Simulation summary

NaZn2AlSe3S (space group Cm) by PBEsol => shear modulus (Hill average) 17.28 GPa, Young's modulus (Hill average) 46.73 GPa, highest zone-centre vibration of the computed cell 415.3 cm⁻¹, Poisson's ratio (Hill average) 0.352, longitudinal speed of sound in a polycrystal 4.345 km/s, transverse speed of sound in a polycrystal 2.076 km/s
SbB3P2As2 (space group P3m1) by HSE06 => density of states within about 0.2 eV of the Fermi level 0.098 states/eV per atom
MnRuNiAl (space group F-43m) by WC => net moment 0.99 μB/atom
PbZn3Se3Te (space group R3m) by r²SCAN (remark: doubtful: the gap is so narrow that the bands may be inverted) => mean electron mass 0.61 m_e
NaGaSeTe (space group I2_12_12_1) by PBEsol => density 4.265 g/cm³, mean distance to the nearest neighbour 2.587 Å, lattice constant a 6.747 Å, lattice constant b 7.025 Å, lattice constant c 9.832 Å, mean distance from the Ga site to its 4 nearest neighbours 2.510 Å
HfRuAl2 (space group F-43m) by QSGW => theoretical smallest direct gap 0.254 eV
CsScO2 (space group R-3m) by PBEsol => mean electron mass 0.42 m_e
Ga4P2AsSb (space group P3m1), -1% uniaxial strain along [1-100] by GFN1-xTB (tight binding) => energy relative to the unstrained cell 0.563 meV/atom, uniaxial stress, positive in tension -0.788 GPa